DFT results

| Compound | System | Functional | Remark | Result |
|---|---|---|---|---|
| α-cristobalite SiO2(101) with 4.9 single silanols per nm² | C atom (bonded to 3 H and C; one of 3 alike) of intact adsorbed Al(OEt)3, coverage 0.61 per nm² | r²SCAN on r²SCAN+rVV10 geometries | - | Q_Bader of C (ground state) 0.11 e; Bader charge on core-ionised C, counting the hole's positive charge -1.09 e; Bader electrons gained by the adsorbate upon core-hole creation (overestimates the charge transfer) 0.05; max–min spread in initial-state C 1s chemical shifts among like atoms 0.31 eV |
| hydroxylated hexagonal La2O3(0001), with 10.0 OH per nm² | C atom (in C7H11HfN; bonded to 3 H and N; one of 2 alike) of the adsorbed product of the step O-H* + O-Hf(C5H5)(NMe2)2* → (O)2Hf(C5H5)(NMe2)* + HNMe2 (earlier: HfCp(NMe2)3 binds at O-H and loses NMe2 as HNMe2), coverage 0.83 per nm² | r²SCAN on r²SCAN+rVV10 geometries | one of several forms of this termination; the surface is metastable, as it has a lower form; the product may have lower forms; a little less sure, as it converged slowly | Bader charge on core-ionised C, counting the hole's positive charge -0.77 e; Bader electrons gained by the adsorbate upon core-hole creation (overestimates the charge transfer) 0.15 |